DFT results

formula & space group & case & functional & remark & result \\
\hline
indium gallium zinc oxide & P2/m & (Si_Ga + N_O) complex, Ga and Zn ordered in rows, charge +1, spin 1/2, on the O site with 2 Ga and 2 Zn at a mean 2.03 Å, about C1 symmetry, nucleus: N with 1 Si at 1.76 Å, 1 Ga at 1.99 Å and 1 Zn at 2.04 Å, part of the defect and with the most spin & r2SCAN on HSE06 geometries & in a test radical the isotropic part was over 25% off the all-electron value & ¹⁴N isotropic hyperfine coupling constant 58.6 MHz; b(¹⁴N) in A∥ = a + 2b 38.3 MHz \\
Al3 Ru2 & I4/mmm & point defect Cu_Ru & PBEsol + defect scattering theory & not checked against measurements & isotropic average of the dilute-limit defect resistivity per at.% 17.5 μΩ cm per at.% \\
thermal ALD of MoSi2 on Si-terminated tetragonal MoSi2(112) from Mo(C6H6)2, then Si2H6 & - & doses: 10 Pa for 2 s then 100 Pa for 10 s, with 5 s purges & a mean-field microkinetic model on rev-vdW-DF2 (worse than guessing on published processes) & this model missed its lab check; the model has no sink for the precursor's carbon, so any that stays limits growth; saturation is unsure, as dense layers rebuild the surface; rests on which adsorbates are assumed to crowd each other; the precursor may go on decomposing, so the real window may end far lower; the film may be impure & lower limit of the ALD temperature window (scanned from 50 to 400 °C) 375 °C \\
gas-phase reaction GaCl2(NEt2) → GaCl2(NHEt) + C2H4 & - & - & transition-state theory on PBE0-D3(BJ) & not checked against measurements & log10 of the high-pressure-limit rate constant in s⁻¹ at 200 °C -18.4; log10 of the high-pressure-limit rate constant in s⁻¹ at 300 °C -12.8; log10 of the high-pressure-limit rate constant in s⁻¹ at 400 °C -8.8 \\
zinc-blende indium monophosphide & F-43m & point defect N_P, charge-neutral & HSE06 & - & d_N–In (4 nearest In) 2.27 Å; N–In bond-stretching force constant (4 nearest In neighbours) 4.4 eV/Å² \\
amorphous Al2O3 with 7.2 OH per nm² & - & Br atom (bonded to Ti; one of 2 alike) of intact adsorbed TiBr4, coverage 0.90 per nm² & r2SCAN ΔSCF on r2SCAN+rVV10 geometries & not checked against measurements; one small patch, and a learned potential made the glass; the surface is metastable, as it has a lower form; partly dissociated, with a bond stretched by over 18%; a bond of the surface opens & Br 3d5/2 binding energy shift relative to Br bonded to Ti in gas-phase TiBr4 -2.94 eV; Br 3d5/2 initial-state shift vs. Ti-bound Br in TiBr4(g) -2.03 eV; Br 3d5/2 BE shift due to final-state effects, referenced to Br bound to Ti in TiBr4 vapor -0.91 eV \\
Ba-doped m-HfO2 (P21/c), 3.12 cat% Ba, with 1.56% compensating O vacancies & - & in-plane cell vectors of the polar phase's (001) plane scaled by -2% biaxial strain, own orientation of lowest energy, one special quasi-random Hf31BaO63 cell & r2SCAN+rVV10 & - & volumetric mass density 10.353 g/cm³; effective IR-active phonon frequency 356 cm-1 \\
gaseous InMe3(OH2)⁺ & - & doublet, cation of: aquatrimethylindium & ωB97X-D3(BJ) & - & q_Hirshfeld(In) 0.69 e; least positive Hirshfeld (stockholder) charge on one coordinated methyl group -0.06 e; most positive Hirshfeld charge of an individual coordinated methyl group 0.19 e; Hirshfeld charge on the aqua ligand 0.23 e; Hirshfeld spin on In 0.12; minimum Hirshfeld spin population on a single methyl ligand 0.04 \\
rs-GaN with 33.3 cation% Sc & - & zero stress, one Ga32Sc16N48 special quasirandom structure (SQS) & r2SCAN+rVV10 & this method missed its lab check & total energy relative to the wurtzite structure 324.7 meV per formula unit \\
an isolated pair of neutral Al and Ag atoms & - & lowest electronic state found, classical scattering by the repulsive part of the potential, by centre-of-mass energy & scalar-relativistic MP2 & not checked against measurements & transport cross-section σtr at E = 100 eV 3.66 Å²; transport cross-section σtr at E = 300 eV 2.25 Å²; transport cross-section σtr at E = 1000 eV 1.12 Å²; transport cross-section σtr at E = 3000 eV 0.536 Å² \\
gas-phase reaction TiCl4(AsH3) → TiCl4 + AsH3 & - & - & CCSD(T)//PBE0-D3(BJ) & not checked against measurements & enthalpy of bond dissociation at 298 K 4.4 kJ mol⁻¹ \\
La-doped antipolar orthorhombic Pbca Hf0.5Zr0.5O2 with 6.25% La on the cation sites and 1.56% charge-compensating O vacancies on the O sites & - & in-plane cell vectors of the polar phase's (001) plane scaled by -2% biaxial strain, own orientation of lowest energy, one special quasi-random Hf15Zr15La2O63 cell & r2SCAN & not checked against measurements & shortest pseudocubic lattice parameter 4.976 Å; median of the three pseudocubic lattice parameters 5.192 Å; longest edge of the pseudocubic cell 5.290 Å \\
α-cristobalite SiO2(101) slab with single (Q3) silanols at a coverage of 4.9 nm⁻² & - & N atom (in C4H12N2Si; bonded to 2 C and Si; N-C 1.38 to 1.46 Å, N-Si 1.74 Å) of the adsorbed product of the step O-SiH(NMe2)2* + H → O-SiH(NMe2)(NMeCH2)* + H2 (earlier: SiH(NMe2)3 binds at O-H and loses NMe2 as HNMe2), coverage 0.61 × 10¹⁴ cm⁻² & HSE06 ΔSCF on r2SCAN+rVV10 geometries & not checked against measurements; the product may have lower forms & ΔEB(N 1s) relative to gas-phase 3DMAS (N bound to 2 C and Si) 1.02 eV \\
the gas-phase dissociation Sn(allyl) → Sn + allyl & - & - & B2GP-PLYP-D3(BJ)//ωB97X-D3(BJ) & not checked against measurements; an atom's spin-orbit lowering may be too small & BDE at 0 K 2.10 eV \\
H2 on Al/Sc-terminated Al3Sc(111) at an initial Al adatom coverage of 13.8 × 10¹⁴ cm⁻² & - & 1.16 nm² surface supercell & optB88-vdW//rev-vdW-DF2 & the same calculation in rev-vdW-DF2 missed its lab check on clean surfaces & adsorption energy E_ads (negative = bound) -0.05 eV \\
an isolated pair of neutral B and Pd atoms & - & lowest electronic state found, spin-unrestricted & scalar-relativistic r2SCAN & - & ⟨S²⟩ at 0.4 Å 0.77; ⟨S²⟩ at 0.45 Å 0.77; ⟨S²⟩ at 0.5 Å 0.77; ⟨S²⟩ at 0.6 Å 0.79; ⟨S²⟩ at 0.7 Å 0.75; ⟨S²⟩ at 0.8 Å 0.75 \\